DFT results

optB88-vdW predicts that the (100) surface of SrMn2C2 (I4/mmm) (7.1 Å film) has a density of electronic states g(E) within roughly 0.2 eV on either side of the Fermi level of 0.777 states/eV per atom, a spin polarization ratio near the Fermi energy of -32.46 % and a maximum local spin moment of 2.208 Bohr magnetons. r2SCAN predicts that the (100) surface of ScNbSi (P4/nmm) (7.7 Å film) has a density of electronic states g(E) within roughly 0.2 eV on either side of the Fermi level of 1.075 states/eV per atom. PBEsol predicts that the (100) surface of AuCu5 (#65) (d_slab = 7.3 Å) (remark: doubtful: the k-mesh, or the interpolation on it, may be too coarse) has a density of electronic states g(E) within roughly 0.2 eV on either side of the Fermi level of 0.430 states/eV per atom. r2SCAN+D3(BJ) predicts that the (010) surface of Ba6PN2 (#12) (d_slab = 8.2 Å) has a density of electronic states g(E) within roughly 0.2 eV on either side of the Fermi level of 0.367 states/eV per atom. PBEsol gives the (100) surface of LaVO3 (Pnma) (11.0 Å film) (remark: not the ground state) a density of electronic states g(E) within roughly 0.2 eV on either side of the Fermi level of 0.534 states/eV per atom, a spin polarization ratio near the Fermi energy of 97.16 % and a maximum local spin moment of 1.479 Bohr magnetons. r2SCAN gives CaAu2Al (R-3m) a density of electronic states g(E) within roughly 0.2 eV on either side of the Fermi level of 0.421 states/eV per atom and a Fermi-surface average of vF of 8.385 10⁵ m/s. HSEsol gives the (010) surface of La2InGe (#38) (d_slab = 9.2 Å) a density of electronic states g(E) within roughly 0.2 eV on either side of the Fermi level of 0.814 states/eV per atom. r2SCAN+SOC predicts that the (110) surface of BaSr2Zn (#123) (d_slab = 5.6 Å) (remark: doubtful) has a density of electronic states g(E) within roughly 0.2 eV on either side of the Fermi level of 1.199 states/eV per atom.